Simulation summary

* Pb6CdTe7 (space group I4/mmm), neutral Te vacancy (site 2 of 4), 28-atom cell, from the pure elements: DFT-HSE06 (remark: doubtful: it includes the strain energy of another functional's geometry) defect formation enthalpy ΔHf 2.30 eV